First-principles data

When hexagonal YScTi intermetallic (P6$_3$/mmc) (start: PBEsol) is calculated with G0W0 from PBEsol, the electron lifetime at 2 eV (G0W0 on PBEsol) is 2.4 fs, the hot-electron inelastic scattering length at 2 eV by G0W0 starting from PBEsol is 0.3 nm, the PBEsol+G0W0 quasiparticle lifetime of holes 2 eV below the Fermi level is 1.3 fs, the hole inelastic mean free path at 2 eV (G0W0 on top of PBEsol) is 0.5 nm and the hot-electron inelastic scattering length at 5 eV by G0W0 starting from PBEsol is 0.2 nm. We ran G0W0 from PBEsol on AgMnSe2 (I-42d) and found that its electron lifetime at 2 eV (G0W0 on PBEsol) is 2.3 fs, its hot-electron inelastic scattering length at 2 eV by G0W0 starting from PBEsol is 0.4 nm, its hot-electron inelastic scattering length at 5 eV by G0W0 starting from PBEsol is 0.9 nm, its PBEsol+G0W0 quasiparticle lifetime of holes 2 eV below the Fermi level is 2.4 fs and its hole inelastic mean free path at 2 eV (G0W0 on top of PBEsol) is 0.5 nm. We ran G0W0 from PBEsol on Fe8Co3Ni (P-3m1) (start: PBEsol) and found that its electron lifetime at 2 eV (G0W0 on PBEsol) is 3.2 fs, its hot-electron inelastic scattering length at 2 eV by G0W0 starting from PBEsol is 1.0 nm, its PBEsol+G0W0 quasiparticle lifetime of holes 2 eV below the Fermi level is 3.7 fs, its hole inelastic mean free path at 2 eV (G0W0 on top of PBEsol) is 0.6 nm, its hot-electron inelastic scattering length at 5 eV by G0W0 starting from PBEsol is 1.1 nm and its ratio of majority-spin to minority-spin electron inelastic mean free paths at 2 eV (G0W0 on PBEsol) is 23.3. We ran G0W0 from PBEsol on AlB2-type HfB2 (P6/mmm) (start: PBEsol) and found that its electron lifetime at 2 eV (G0W0 on PBEsol) is 28.8 fs, its hot-electron inelastic scattering length at 2 eV by G0W0 starting from PBEsol is 25.8 nm and its hot-electron inelastic scattering length at 5 eV by G0W0 starting from PBEsol is 3.6 nm. When rhombohedral tungsten rhenium carbide (W$_4$Re$_2$C$_5$) (R3m) (start: PBEsol) is calculated with G0W0 from PBEsol, the electron lifetime at 2 eV (G0W0 on PBEsol) is 9.6 fs, the hot-electron inelastic scattering length at 2 eV by G0W0 starting from PBEsol is 4.9 nm, the PBEsol+G0W0 quasiparticle lifetime of holes 2 eV below the Fermi level is 11.3 fs, the hole inelastic mean free path at 2 eV (G0W0 on top of PBEsol) is 2.8 nm and the hot-electron inelastic scattering length at 5 eV by G0W0 starting from PBEsol is 0.9 nm. We ran G0W0 from PBEsol on Ni2Ga2Al (P-3m1) (start: PBEsol) and found that its electron lifetime at 2 eV (G0W0 on PBEsol) is 12.9 fs, its hot-electron inelastic scattering length at 2 eV by G0W0 starting from PBEsol is 9.4 nm, its PBEsol+G0W0 quasiparticle lifetime of holes 2 eV below the Fermi level is 8.5 fs, its hole inelastic mean free path at 2 eV (G0W0 on top of PBEsol) is 1.1 nm and its hot-electron inelastic scattering length at 5 eV by G0W0 starting from PBEsol is 3.3 nm. We ran G0W0 from PBEsol on Fe2Co (P-3m1) (start: PBEsol) and found that its electron lifetime at 2 eV (G0W0 on PBEsol) is 3.6 fs, its hot-electron inelastic scattering length at 2 eV by G0W0 starting from PBEsol is 1.2 nm, its PBEsol+G0W0 quasiparticle lifetime of holes 2 eV below the Fermi level is 5.5 fs, its hole inelastic mean free path at 2 eV (G0W0 on top of PBEsol) is 0.8 nm, its hot-electron inelastic scattering length at 5 eV by G0W0 starting from PBEsol is 1.1 nm and its ratio of majority-spin to minority-spin electron inelastic mean free paths at 2 eV (G0W0 on PBEsol) is 27.0. We ran G0W0 from PBEsol on tetragonal ordered Mg$_{0.5}$Cd$_{0.5}$In (P4/mmm) (start: PBEsol) and found that its electron lifetime at 2 eV (G0W0 on PBEsol) is 11.3 fs, its hot-electron inelastic scattering length at 2 eV by G0W0 starting from PBEsol is 16.5 nm, its PBEsol+G0W0 quasiparticle lifetime of holes 2 eV below the Fermi level is 8.7 fs, its hole inelastic mean free path at 2 eV (G0W0 on top of PBEsol) is 11.6 nm and its hot-electron inelastic scattering length at 5 eV by G0W0 starting from PBEsol is 3.5 nm. We ran G0W0 from PBEsol on Sc3HfN4 (Pm-3m) (start: PBEsol) and found that its electron lifetime at 2 eV (G0W0 on PBEsol) is 7.5 fs, its hot-electron inelastic scattering length at 2 eV by G0W0 starting from PBEsol is 6.0 nm and its hot-electron inelastic scattering length at 5 eV by G0W0 starting from PBEsol is 1.3 nm. When tetragonal Fe$_2$CoRh intermetallic (P4/mmm) is calculated with G0W0 from PBEsol, the electron lifetime at 2 eV (G0W0 on PBEsol) is 2.0 fs, the hot-electron inelastic scattering length at 2 eV by G0W0 starting from PBEsol is 1.4 nm, the hot-electron inelastic scattering length at 5 eV by G0W0 starting from PBEsol is 1.1 nm, the PBEsol+G0W0 quasiparticle lifetime of holes 2 eV below the Fermi level is 5.1 fs, the hole inelastic mean free path at 2 eV (G0W0 on top of PBEsol) is 0.9 nm and the ratio of majority-spin to minority-spin electron inelastic mean free paths at 2 eV (G0W0 on PBEsol) is 22.5.